{"formula": "Hf₄CuGaC₂", "sg": "P-6m2", "xc": "r²SCAN", "plasma frequency [eV]": 3.67, "rms Fermi velocity [×10⁵ m/s]": 3.94, "resistivity times mean free path [×10⁻¹⁶ Ω m²]": 16.2, "lowest plasma frequency [eV]": 2.29, "highest plasma frequency [eV]": 4.19, "resistivity times mean free path along best axis [×10⁻¹⁶ Ω m²]": 12.6}
{"formula": "Na₂Fe₃Cl₈", "sg": "R-3", "xc": "r²SCAN+U", "mean Bader charge (Na) [e]": 0.89, "mean Bader charge (Fe) [e]": 1.37, "mean Bader charge (Cl) [e]": -0.74}
{"formula": "Sr₃Os₂O₁₀", "sg": "C2/m", "xc": "r²SCAN", "electrons per atom (filled shells, Os 5d)": 4.8, "band centre from the valence band top (filled shells, Os 5d) [eV]": -6.18, "electrons per atom (filled shells, O 2p)": 4.9, "band centre from the valence band top (filled shells, O 2p) [eV]": -3.20}
{"formula": "Y₃Mg₂CrS₈", "sg": "R-3m", "xc": "r²SCAN", "Curie Weiss temperature [K]": -20}
{"formula": "RuIrTe₆", "sg": "P-1", "case": "193Ir Mössbauer spectroscopy", "xc": "r²SCAN+rVV10", "isomer shift against Ir metal (Ir) [mm/s]": -0.65}
{"formula": "SrMg₉Cu₃", "sg": "C2/m", "xc": "r²SCAN", "remark": "metallic, and in good metals electrons carry most of the heat", "bulk over shear modulus": 1.99, "longitudinal sound speed [km/s]": 4.99, "transverse sound speed [km/s]": 2.74, "mean sound speed [km/s]": 3.05, "Debye temperature [K]": 331, "minimum lattice thermal conductivity [W/(m K)]": 0.77}
{"formula": "VFe4AlSi2", "sg": "R-3m", "xc": "r²SCAN", "nearest neighbours (Fe–Si) [Å]": 2.38, "nearest neighbours (V–Fe) [Å]": 2.38, "nearest neighbours (Fe–Al) [Å]": 2.41}
{"formula": "Ba3PdAs4", "sg": "Immm", "xc": "r²SCAN+rVV10", "sunlight absorbed by an opaque piece [%]": 65, "daylight through a 10 nm film [%]": 43, "width of hyperbolic range [eV]": 0.00, "mean interband ε2 from 800 to 2500 nm": 6.7}
{"formula": "Mn2CuSnGe", "sg": "Pmma", "xc": "r²SCAN", "formation energy [eV/atom]": -0.05}
{"formula": "ScHfPd₂", "sg": "P4/mmm", "xc": "r²SCAN", "formation energy [eV/atom]": -0.75}
{"formula": "Pt₆AgIn₈", "sg": "R-3", "xc": "r²SCAN", "mean Bader charge (Pt) [e]": -1.07, "mean Bader charge (Ag) [e]": 0.10, "mean Bader charge (In) [e]": 0.79}
{"formula": "CaNi₂Cu", "sg": "R3m", "xc": "r²SCAN", "quadrupole coupling size (Cu) [MHz]": 29.6, "highest NQR line (Cu) [MHz]": 14.8}